Simulation summary

Formula & Symmetry & System & Theory & Remark & Result \\
\hline
In₄Sb₃Bi & #215 & (001) plane strained biaxially by +3% & TASK & - & calculated electronic band gap 0.00 eV \\
RhNiCuSi & F-43m & - & PET-OMat-S (machine-learned potential) & - & stiffness matrix element C11 191.9 GPa; stiffness matrix element C12 209.0 GPa; stiffness matrix element C44 65.61 GPa \\
SrAsH & #160 & - & PBEsol+D3 & - & mh* (harmonic average over directions) 0.219 m₀; G_VRH 24.24 GPa; Young's modulus E in the Hill approximation 60.58 GPa; stiffness matrix element C11 73.47 GPa; stiffness matrix element C12 25.25 GPa \\
SnGe & P3m1 & - & GFN1-xTB (tight binding) & - & lowest optical-branch frequency at the BZ center (negative for an imaginary mode) 28.30 cm^-1 \\
Ca₂ThTe₄ & #65 & - & HLE17 & - & mh* (harmonic average over directions) 1.676 m₀ \\
Cu₅SnSi & #123 & - & DFT-PBEsol & without LO-TO splitting & highest phonon wavenumber at q = 0 (without LO–TO splitting) 362 cm^-1 \\
MgAgCl3 & R-3 & +3% biaxial strain in the (0001) plane & r2SCAN+D3(BJ)-ATM & doubtful: the cell's symmetry or starting geometry may have kept it from a lower structure & energy difference ΔE with respect to the unstrained lattice 9.319 meV per atom; average in-plane stress (tensile positive) 1.307 GPa \\
Cs₂SeI₄ & #139 & (001) plane strained biaxially by +2.4% & DFT (r2SCAN) & - & calculated lowest direct bandgap 1.857 eV \\